rev-vdW-DF2 on r2SCAN+rVV10 geometries predicts that the reaction Al-O + NH3 → Al-NH2 + H-O of one molecule with one Al-O bond in a-Al₃O₃N (lowest located in a site search for this bond type) (remark: barely checked against measurements; a learned potential made the glass; probably about 0.2 eV too low, to judge by coupled cluster on molecules; the search is unsure in glasses with a metal; the attacked bond doesn't fully break; a higher saddle may lie on the way) has a transition-state energy (relative to the free gas and the empty glass) of 1.30 eV. RPBE//rev-vdW-DF2 predicts that atomic C adsorbed on Mo(321) precovered with 9.0 C per nm² (1.11 nm² cell) (remark: the same calculation in rev-vdW-DF2 missed its lab check on clean surfaces; the surface itself rearranges; the search may have missed a lower arrangement of the layer; may include a further rebuilding of the surface) has a formation energy (against CH4(g) and H2(g)) of 1.18 eV and a change in adsorption energy from the clean surface (positive if weaker) of -0.16 eV.